Calculations on a surface Mo atom (bonded to H and 10 Mo, and to C of the adsorbate; level with the adsorbate-free surface's top heavy atom) beside intact adsorbed C2H4 on bare (110)-oriented molybdenum surface (coverage = 0.89/nm2) with r2SCAN+rVV10 (remark: at best metastable, as a reacted form is lower) yield a d_Mo-H of 2.04 angstrom, a Mo-Mo bond length (min) of 2.66 angstrom, a max. Mo-Mo bond distance of 3.13 angstrom and a substrate–adsorbate bond distance d(Mo–C) of 2.37 angstrom.